DFT results

| compound | symmetry | system | method | remark | result |
|---|---|---|---|---|---|
| amorphous InGaZnO4 (cooled at 270 K/ps) | - | O atom (bonded to 3 In and 1 Ga; 3.84 Å from the defect) at interstitial H (charge +1; as a hydroxyl; nearest metals Ga at 2.4 Å, Zn at 2.5 Å, Ga at 3.2 Å, Ga at 3.3 Å and In at 3.4 Å) | LAK on r²SCAN geometries | such values missed their lab check; a learned potential made the glass | quadrupole coupling C_Q of ¹⁷O -2.13 MHz |
| amorphous phase of In-Ga-Zn-O with 1:2:1 cation stoichiometry | - | O atom (bonded to 2 Ga and 1 Zn; to 2 Ga and 2 Zn without the defect; 2.07 Å from the defect) at an O vacancy (charge +2; the missing O was bonded to 2 Ga and 1 Zn; nearest metals Zn at 2.1 Å, Ga at 2.3 Å, Ga at 2.9 Å, Ga at 3.0 Å and Zn at 3.7 Å) | HSE06 on r²SCAN geometries | such values missed their lab check; a learned potential made the glass | quadrupole coupling C_Q of ¹⁷O 6.19 MHz |
| Zn7MgSe8 | F-43m | Li_Zn, ordered alloy, Wyckoff position 4b, coordinated by 4 Se at an average distance of 2.47 Å | hybrid DFT (HSE06) | - | distance from the Li atom to its nearest neighbour, Se (charge +1) 2.38 Å; displacement of the Li atom from the lattice site (charge +1) 0.48 Å; distance from the Li atom to its nearest neighbour, Se (charge -1) 2.48 Å; displacement of the Li atom from the lattice site (charge -1) 0.02 Å |
| ZnMgSe2 | P-4m2 | Cd_Mg, atomically ordered alloy | r²SCAN+rVV10 with HSE06 band edges | - | only stable charge 0.00 e |